Calculated properties

pair of bare Mo(110) and, as its reference, amorphous SiO2 with 4.1 OH/nm², initial uptake of MoO2Cl2 after the inhibitor hexamethyldisilazane (100 Pa; a full layer wherever it stays), precursor partial pressure 10 Pa
functional: transition-state theory on r²SCAN+rVV10 (no better than guessing on published processes)
remark: this method missed its lab check on sticking probabilities; first steps on ideal surfaces, not a film's selectivity; one patch of a glass that a learned potential made; the reference surface relaxed to a lower form; the slab has a lower form; this approach missed its lab check on selectivity
log10 of the ratio of the uptake rate on Mo(110) to that on SiO2 at 250 °C: 12.0